First-principles data

compound & functional & remark & harmonic heat capacity (100 K) [J/(g K)] & harmonic heat capacity (150 K) [J/(g K)] & harmonic heat capacity (200 K) [J/(g K)] & harmonic heat capacity (250 K) [J/(g K)] & harmonic heat capacity (300 K) [J/(g K)] & harmonic heat capacity (400 K) [J/(g K)] \\
\hline
a-HfZrAlSiO$_{x}$ (Hf:Zr:Al:Si = 68:17:10:5) & r2SCAN+rVV10 & a learned potential made the glass & 0.126 & 0.192 & 0.245 & 0.285 & 0.315 & 0.354 \\
a-B-Si-O-N (cation ratio B:Si = 67:33, N/(N+O) = 0.5) & r2SCAN+rVV10 & a learned potential made the glass & 0.239 & 0.397 & 0.545 & 0.680 & 0.800 & 0.994 \\
amorphous Ge44As8Se31Te17 & r2SCAN+rVV10 & a learned potential made the glass & 0.212 & 0.251 & 0.268 & 0.278 & 0.283 & 0.289 \\
a-ZnSnAlO$_{x}$ (Zn:Sn:Al = 60:32:8) & r2SCAN+rVV10 & a learned potential made the glass & 0.200 & 0.291 & 0.360 & 0.412 & 0.450 & 0.497 \\